We ran SOGGA11-X on AgLiSiSSe2 (P2_1) and found that its onset of strong absorption (10 per μm) is 5.112 eV, its reflectance at 589 nm is 13.77 %, its refractive index at 589 nm is 2.180, its extinction coefficient at 589 nm is 0.000, its refractive index at 193 nm is 2.967 and its extinction coefficient at 193 nm is 0.902.
We ran MACE-MPA-0 (machine-learned potential) on Al5Ni4Co (P3m1) ((0001) in-plane biaxial strain of -3.6%) and found that its volume is 12.2 Å³/atom.
We ran r2SCAN meta-GGA on NbNi2 (P63/mmc) (-3% biaxial strain in the (0001) plane) and found that its density of states within about 0.4 eV of the Fermi level is 1.263 states/eV per atom, its energy relative to the unstrained cell is 33.33 meV/atom and its mean in-plane stress, positive in tension is -14.48 GPa.
We ran PET-OMat-S (machine-learned potential) on ordered Mg0.5Hg0.25Zn0.25S (R3m) and found that its bulk modulus is 56 GPa.
We ran HSE06 hybrid DFT on Al4BAs3Sb2 (Cm) and found that its calculated band gap is 1.24 eV.
We ran rev-vdW-DF2 on ordered Ga0.875Al0.125Te0.25Se0.75 (P3m1) (-2% uniaxial strain parallel to [1-100]) and found that its calculated band gap is 0.49 eV.
When Hg3Zn2S5 (R3m) is calculated with Stillinger-Weber (force field), the bulk modulus is 83 GPa.
We ran HSE06+D3(BJ) on ordered SnTaS0.5Se3.5 (P3m1) (+1.6% biaxial strain parallel to (0001), zero out-of-plane strain) and found that its calculated band gap is 0.00 eV.
We ran HISS on C6H10Cl4N4Pt (P-1) (external pressure of 1 GPa) and found that its mean electron mass is 2.37 m_e.
We ran DFT-LDA on Ti2Ba3O7 (Imm2) ((010) in-plane biaxial strain of -2%) and found that its calculated band gap is 1.91 eV.
When AlZn4Pt2Si (P-6m2) is calculated with PET-OMAD-S (machine-learned potential) (remark: without LO-TO splitting), the top optical phonon is 382 cm-1.
We ran PBEsol+DMFT on IrNi2Cu2 (Imm2) and found that its largest lasting moment of a d shell in the paramagnet is 0.281 μB, its largest instantaneous moment of a d shell is 1.045 μB and its mass enhancement of the quasiparticles is 1.504.